TiSn2TaSe3S5 [Pm] / LDA (remark: doubtful: it includes the strain energy of another functional's geometry) / formation energy referenced to the P2/m phases of TiSn₂TaS₈ and TiSn₂TaSe₈ 1.519 meV/atom
monoclinic TiSn₂TaSe₆S₂ [Pm, monoclinic] / LDA (remark: doubtful: it includes the strain energy of another functional's geometry) / formation energy referenced to the P2/m phases of TiSn₂TaS₈ and TiSn₂TaSe₈ -8.135 meV/atom